Simulation summary

| Formula | Symmetry | Case | Functional | Remark | CBM depth below vacuum [eV] |
|---|---|---|---|---|---|
| Zn3Mg2S2Te3 (11-20) | No. 160 | 8.4 Å thick layer | HSE06 | - | 3.2 |
| InPt2Hf2Sb (1 1 0) | No. 122 | 4.5 Å thick layer | HSEsol | - | 3.9 |
| SrGeN2 (1 1 0) | No. 122 | 6.0 Å thick layer | TASK | - | 0.8 |
| Ba3MgGe2 | Ibam | (010) surface, 23.0 Å film | r2SCAN | - | 1.7 |
| RhAsS | P213 | (001) surface, 14.4 Å film | r2SCAN+D3(BJ) | - | 4.7 |
| Zn5S2SeTe2 (0 1 0) | No. 8 | 8.1 Å thick layer | LDA | - | 3.7 |
| AlGa2B2As5 (0 1 0) | No. 8 | 5.6 Å thick layer | PBEsol | - | 5.0 |
| GaAl3N2P2 | Cm | (010) surface, 5.2 Å film | r2SCAN | - | 3.7 |
| SiAs2 | - | sheet | vdW-DF3-opt1 | - | 4.1 |
| SnPb3Se2Te2 (0 1 0) | No. 8 | 11.0 Å thick layer | HISS | - | 3.9 |
| LaCN2F (1 0 0) | No. 63 | 7.7 Å thick layer | r2SCAN+SOC | - | 1.7 |
| MgZn2N2 | P-3m1 | (10-11) surface, 12.8 Å film | HSEsol | - | 3.0 |
| GaS2 | P-1 | sheet, 2 layers | MGGAC | - | 3.6 |
| Pb2MgSe3 (10-10) | No. 164 | 7.2 Å thick layer | PBEsol | - | 3.9 |
| MnCaOS (1 0 0) | No. 36 | 7.5 Å thick layer | HSE06 | not the ground state; doubtful: the cells may differ in a second way, such as a distortion that only some of them made, so their differences needn't come from the stated change | 2.0 |
| IrIn2O6 | P42/mnm | (001) surface, 9.8 Å film | r2SCAN+D3(BJ) | - | 4.7 |
| ZnPdF6 (11-20) | No. 148 | 10.0 Å thick layer | HISS | - | 7.5 |
| BeSrAsH (11-20) | No. 156 | 7.9 Å thick layer | r2SCAN | - | 2.6 |
| ZnPS3 | - | Cd_Zn in a sheet, on 1 of 6 sublattice sites | HSEsol | - | 3.3 |
| Ag3Te (0001) | No. 194 | 4.7 Å thick layer | HISS | - | 3.8 |
| CuRbO2 (1 0 0) | No. 63 | 7.3 Å thick layer | vdW-DF3-opt2 | - | 3.4 |
| Sr3Si2As4 (0 0 1) | No. 15 | 6.2 Å thick layer | mBEEF | - | 2.9 |
| MoLu2O6 (1 0 1) | No. 121 | 3.9 Å thick layer | HSE06 | - | 2.6 |
| SnMnTl2Cl6 (10-10) | No. 148 | 8.6 Å thick layer | r2SCAN | not the ground state | 2.9 |